Computed values

transition-state theory on r²SCAN+rVV10 with PBEsol's prefactor gives a single Bi adatom at an A step (with a square microfacet) of Pd(111) (remark: this method missed its lab check on barriers; the slab's magnetism may be an artefact; the prefactor is assumed, and may be tenfold off) a frequency per pathway of exchange descent at the step edge at 25 °C of 9.8e+07 s⁻¹, a frequency per pathway of exchange descent at the step edge at 100 °C of 6.8e+08 s⁻¹, a frequency per pathway of exchange descent at the step edge at 250 °C of 6.1e+09 s⁻¹ and a frequency per pathway of exchange descent at the step edge at 400 °C of 2.1e+10 s⁻¹.

transition-state theory on RPBE with PBEsol's prefactor gives a single Ir adatom at a B-type step on Ir(111) with Ni in every other edge site (remark: the same calculation in r2SCAN+rVV10 missed its lab check on barriers; the adatom is metastable, as it's lower once it enters or rearranges the surface; the added element's arrangement is assumed; the prefactor is assumed, and may be tenfold off) a frequency per pathway of exchange descent at the step edge at 25 °C of 18000 s⁻¹, a frequency per pathway of exchange descent at the step edge at 100 °C of 800000 s⁻¹, a frequency per pathway of exchange descent at the step edge at 250 °C of 5.9e+07 s⁻¹ and a frequency per pathway of exchange descent at the step edge at 400 °C of 6.4e+08 s⁻¹.

transition-state theory on r²SCAN+rVV10 predicts that Nb adatom at a close-packed Pt(100) step (remark: this method missed its lab check on barriers; the adatom is metastable, as it's lower once it enters or rearranges the surface; the program warned about an electronic state; the prefactor is assumed, and may be tenfold off) has a frequency per pathway of exchange descent at the step edge at 25 °C of 9.2e+08 s⁻¹, a frequency per pathway of exchange descent at the step edge at 100 °C of 4.8e+09 s⁻¹, a frequency per pathway of exchange descent at the step edge at 250 °C of 3.2e+10 s⁻¹ and a frequency per pathway of exchange descent at the step edge at 400 °C of 9e+10 s⁻¹.

transition-state theory on PBEsol with r²SCAN+rVV10's prefactor predicts that a single Bi adatom at an A step (with a square microfacet) of Al(111) (remark: the same calculation in r2SCAN+rVV10 missed its lab check on barriers; the prefactor is assumed, and may be tenfold off) has a frequency per pathway of exchange descent at the step edge at 25 °C of 820000 s⁻¹, a frequency per pathway of exchange descent at the step edge at 100 °C of 1.5e+07 s⁻¹, a frequency per pathway of exchange descent at the step edge at 250 °C of 3.9e+08 s⁻¹ and a frequency per pathway of exchange descent at the step edge at 400 °C of 2.4e+09 s⁻¹.